DFT results

With r2SCAN+rVV10 on rev-vdW-DF2 geometries, we obtain for an ordered monolayer of the alcohol C12H26O (R-OH → RO* + H*, R = dodecyl, H* on a surface anion) on (001) face of bare monoclinic HfO2 (remark: this kind of calculation missed its lab check; at one density or more, includes a rearrangement of the surface) a surface density that minimises the energy per molecule, of the two values 2.53 and 3.79 of 3.79 molecules/nm².
Calculations on a near-interface dangling-bond defect on a Si atom bonded to three O atoms, in SiO2 on (001) silicon (model 2) (2.6 Å into the amorphous SiO2 from interface 1, total charge 0, reaction: Si-H + H2O → Si-OH + H2) with r2SCAN + transition-state theory with a kT/h prefactor (remark: one path at one site in one model; not checked against measurements) yield a log10 of the zero-point-energy-corrected forward reaction frequency in Hz (s⁻¹) at 125 °C of -8.1 and a log10 of the zero-point-energy-corrected forward reaction frequency in Hz (s⁻¹) at 400 °C of 0.7.